Computed values

## triclinic C5 Cs3 N5 Rb2 S5 (No. 1)
r2SCAN results
density: 2.72 g/cm³
energy above competing phases: 41 meV/atom
cohesive energy: 4.54 eV/atom

## trigonal Ta1 Te2 (No. 164)
r2SCAN+D4 results
net magnetic moment: 0.0 μB/atom

## CsLiAs2O6 (C2)
r2SCAN results
formation energy: -1.6 eV/atom

## monoclinic Cl7 Cr1 Li1 Mo1 (No. 5)
r2SCAN results
volume: 22 Å³/atom

## hexagonal Hf1 Mn1 Sb1 (No. 194)
r2SCAN results
formation energy: -0.3 eV/atom

## orthorhombic Ag2 F8 Na5 (No. 71)
r2SCAN results
density: 3.97 g/cm³
cohesive energy: 3.58 eV/atom
states at Fermi level: 0.06 per eV per atom

## YNiO3 (Pnma)
r2SCAN results
largest atomic moment: 1.32 μB
magnetisation: 0.22 T
lead of parallel spins over the best other order: 10 meV per magnetic atom
experimental value: YNiO3 (monoclinic perovskite, P21/c): ordered moment = 1.4 μB (for Ni, Ni2+ site of charge-disproportionated structure)

## orthorhombic B8 Cr1 Os1 (No. 18)
PBE results
volume: 8 Å³/atom

## orthorhombic F4 Mo1 O6 V2 (No. 42)
r2SCAN+rVV10 results
formation energy: -2.4 eV/atom

## Li2ZnO2 (I41/acd)
r2SCAN results
density: 3.99 g/cm³
energy above competing phases: 358 meV/atom
cohesive energy: 3.57 eV/atom

## hexagonal Cl3 Zr1 (No. 182)
r2SCAN+rVV10 results
largest atomic moment: 0.57 μB
magnetisation: 0.12 T
size of the spin polarisation at Fermi level: 100 %
lead of parallel spins over the best other order: 9 meV per magnetic atom

## monoclinic Be2 C1 N3 Rb1 (No. 15)
r2SCAN+rVV10 results
volume: 14 Å³/atom